First-principles data

| Crystal | Symmetry | Case | Theory | Remark | Result |
|---|---|---|---|---|---|
| Ni4ZnAl3 | P4/mmm, No. 123 | (110) facet, 6.1 Å film | HSE06 | - | electronic DOS in a window of about ±0.2 eV centered on the Fermi energy 0.307 states/eV per atom |
| Sr6MgAg | - | slab model of the (100) surface, about 9 Å thick ({110} on the underlying tetragonal axes), with Zn for the outermost Mg | HSE06 | - | electronic DOS in a window of about ±0.2 eV centered on the Fermi energy 0.930 states/eV per atom |
| V8Pt | I4/mmm, No. 139 | (101) facet, 8.6 Å film | r2SCAN | - | electronic DOS in a window of about ±0.2 eV centered on the Fermi energy 1.088 states/eV per atom |
| Mg3VRh4 | R-3m, No. 166 | - | HISS | - | electronic DOS in a window of about ±0.2 eV centered on the Fermi energy 0.399 states/eV per atom |
| MgScZr2 | Pmm2 | (110) surface, 5.1 Å film | PBEsol | - | electronic DOS in a window of about ±0.2 eV centered on the Fermi energy 1.252 states/eV per atom |
| Ni3Sn-type Ti3In | - | - | v2-sregTM | - | electronic DOS in a window of about ±0.2 eV centered on the Fermi energy 0.901 states/eV per atom |
| Cu3Si2 | R-3m | - | HISS | - | electronic DOS in a window of about ±0.2 eV centered on the Fermi energy 0.210 states/eV per atom |
| Ti3Se | Cmcm, No. 63 | (010) facet, 9.4 Å film | HSE06 | - | electronic DOS in a window of about ±0.2 eV centered on the Fermi energy 0.692 states/eV per atom |
| CuInGa3 | P21/m | (010) surface, 7.8 Å film | HSE06 | - | electronic DOS in a window of about ±0.2 eV centered on the Fermi energy 0.317 states/eV per atom |
| Ag8Cu | - | slab model of the (001) surface, about 11 Å thick ({311} on the underlying cubic axes), with Zn for the outermost Ag | PBEsol | - | electronic DOS in a window of about ±0.2 eV centered on the Fermi energy 0.338 states/eV per atom |
| Y2Hf2N3 | C2/m, No. 12 | (001) facet, 16.4 Å film | r2SCAN | - | electronic DOS in a window of about ±0.2 eV centered on the Fermi energy 0.418 states/eV per atom |
| half-Heusler MnRhSb | - | - | PBEsol+SOC | - | electronic DOS in a window of about ±0.2 eV centered on the Fermi energy 0.666 states/eV per atom; maximum spin magnetic moment on a single atom 3.534 μB; largest absolute orbital contribution to an atom's magnetic moment 0.029 μB |
| HfZrTa2Si2 | - | (100) film, about 8 Å thick, with Mo for the outermost Ta | PBEsol | - | electronic DOS in a window of about ±0.2 eV centered on the Fermi energy 0.895 states/eV per atom; spin polarization near EF -2.33 %; maximum spin magnetic moment on a single atom 0.158 μB |
| Ca3Rh | Pnma, No. 62 | (100) facet, 7.6 Å film | TM | doubtful | electronic DOS in a window of about ±0.2 eV centered on the Fermi energy 0.720 states/eV per atom |
| NbW2Mo | Fm-3m, No. 225 | (110) facet, 6.7 Å film | r2SCAN+SOC | - | electronic DOS in a window of about ±0.2 eV centered on the Fermi energy 0.997 states/eV per atom |
| YbCuAs2 | P4/nmm, No. 129 | (100) facet, 9.7 Å film | HSE06 | - | electronic DOS in a window of about ±0.2 eV centered on the Fermi energy 0.531 states/eV per atom |
| Hf5Co4Pd | P4/mmm, No. 123 | (101) facet, 9.2 Å film | LDA | - | electronic DOS in a window of about ±0.2 eV centered on the Fermi energy 1.168 states/eV per atom; spin polarization near EF -8.34 %; maximum spin magnetic moment on a single atom 0.535 μB |
| ScZrP2 | R-3m, No. 166 | (11-20) facet, 7.4 Å film | HSE06 | doubtful | electronic DOS in a window of about ±0.2 eV centered on the Fermi energy 0.372 states/eV per atom |
| ScHfZnIn | P4mm, No. 99 | - | optB88-vdW | - | electronic DOS in a window of about ±0.2 eV centered on the Fermi energy 0.751 states/eV per atom; average vF 2.433 10⁵ m/s |
| Zr5Ga3 | I4/mcm, No. 140 | (101) facet, 11.9 Å film | HSE06 | - | electronic DOS in a window of about ±0.2 eV centered on the Fermi energy 0.797 states/eV per atom |
| YHg3 | P6_3/mmc, No. 194 | (0001) facet, 9.7 Å film | PBEsol | doubtful | electronic DOS in a window of about ±0.2 eV centered on the Fermi energy 0.724 states/eV per atom |
| Ba2AgAuAs2 | P-6m2, No. 187 | - | HSE06 | - | electronic DOS in a window of about ±0.2 eV centered on the Fermi energy 0.015 states/eV per atom |
| ScAuAg | I4mm | (110) surface, 12.4 Å film | r2SCAN | - | electronic DOS in a window of about ±0.2 eV centered on the Fermi energy 0.511 states/eV per atom |
| Hf2TaSi2 | P4/mbm, No. 127 | - | r2SCAN | - | electronic DOS in a window of about ±0.2 eV centered on the Fermi energy 0.336 states/eV per atom |